Calculated properties

Formula & Space group & Functional & Result \\
\hline
C₁₈H₁₂MnN₂O₄ & P1̄ & r2SCAN+rVV10 & hole effective mass at 22° from [110] 38 m0 \\
La₂Cu₅Zn₁₂ & R3̄m & DFT (r2SCAN) & energy width ΔE of the hyperbolic window 0.00 eV; avg. Im ε_inter for λ from 800 to 2500 nm 61 \\
Rb₄ThO₄ & C2/m & hybrid DFT (HSE06) & computed minimum direct energy gap 2.54 eV; computed E_gap with SO coupling 2.19 eV; computed smallest direct gap including spin–orbit coupling (SOC) 2.41 eV \\
TbGa₃ & Pm3̄m & DFT (r2SCAN) & elastic tensor component C11 132 GPa; elastic tensor component C12 45.2 GPa; elastic tensor component C44 42.0 GPa \\